DFT results

With ωB97M-V//r²SCAN+rVV10, we obtain for the reaction O-H* + HfCl4 → O-HfCl3* + HCl at a full inhibitor layer of CF3C2H4SH (bound by CF3C2H4SH + OH* → C3H4SF3* + H2O; 3.3 per nm²) on amorphous HfO2 with 6.7 OH per nm² (1.19 nm² cell) (remark: not checked against measurements; one patch of a glass that a learned potential made) an energy change of reaction from isolated reactants to adsorbed products of -1.06 eV.